Computed values

Calculations on Ga2Al4N5P (P3m1, #156) with revTPSS yield an E_form of -0.9 eV per atom.

Calculations on AlBN2 (Pmc2_1, #26) with PET-OMat-S (machine-learned potential) yield a mean atomic volume of 8 Å³ per atom.

Calculations on Ga2TeSe (P-6m2) with rVV10 yield a frequency of the lowest Γ-point optical mode (negative values denote imaginary frequencies) of 19.79 cm-1.

With GGA-PBEsol, we obtain for MgBe2N2 (P-3m1, #164) a shear modulus (VRH average) of 174.2 GPa, a Hill-averaged Young's modulus of 401.7 GPa, an elastic tensor component C11 of 450.2 GPa, an elastic tensor component C12 of 70.44 GPa and an elastic tensor component C13 of 68.47 GPa.